First-principles data

Crystal & Space group & System & Theory & Remark & Result \\
\hline
Ga8Cu3Pd2(010) slab & Cmmm, orthorhombic & d_slab = 18.4 Å & r²SCAN & doubtful & DOS within ~0.2 eV of E_F 0.271 states/eV per atom \\
Fe2NpSi2(100) slab & I4/mmm, tetragonal & d_slab = 3.9 Å & GGA-PBEsol & - & DOS within ~0.2 eV of E_F 1.130 states/eV per atom; spin polarization near the Fermi level 62.05 % \\
Al2Ru3Ti & - & slab model of the (010) surface, approximately 13 Å thick, {110} in cubic notation, with gallium replacing the outermost aluminum & HSE03 & - & DOS within ~0.2 eV of E_F 0.548 states/eV per atom \\
CuPtRhNb(100) slab & I-4m2, tetragonal & d_slab = 5.9 Å & GGA-PBEsol & - & DOS within ~0.2 eV of E_F 1.130 states/eV per atom \\
C49 ZrSi2 & - & - & SCAN+rVV10 & - & DOS within ~0.2 eV of E_F 0.206 states/eV per atom \\
MgLaPd2Ge2 & P-3m1 & - & r2SCAN+SOC & - & DOS within ~0.2 eV of E_F 0.498 states/eV per atom \\
B19 VPt & Pmma & - & optB86b-vdW & - & DOS within ~0.2 eV of E_F 1.009 states/eV per atom; mean Fermi velocity ⟨v_F⟩ 3.147 10⁵ m/s \\
Al3Yb & - & slab model of the (311) surface, about 8 Å thick, with gallium in place of the outermost aluminum & r²SCAN & - & DOS within ~0.2 eV of E_F 0.772 states/eV per atom \\
CaNiSi2 & Cmcm & - & HSE06 & - & DOS within ~0.2 eV of E_F 0.311 states/eV per atom \\
TiErGe & - & slab model of the (001) surface, ≈8-Å-thick layer & GGA-PBEsol & - & DOS within ~0.2 eV of E_F 3.111 states/eV per atom; spin polarization near the Fermi level -68.59 %; largest local magnetic moment (spin contribution) 2.490 μB \\
NbCoGe2 & P4/nmm, tetragonal & - & GGA-PBEsol & - & DOS within ~0.2 eV of E_F 0.551 states/eV per atom \\
ZnMg2Si & - & slab model of the (010) surface, around 8 Å in thickness, indices relative to the ordered structure's axes & AM05 & - & DOS within ~0.2 eV of E_F 0.442 states/eV per atom \\